DFT results

According to r²SCAN, the (100) facet of B32 NaIn (a half layer of NaIn termination above NaIn) has a γ$_{surf}$ of 0.59 J/m2. At the r2SCAN+U level, the (010) facet of MnSiO$_3$ (Pbcn) (MnO$_2$ termination above Mn) shows a γ$_{surf}$ of 0.92 J/m2.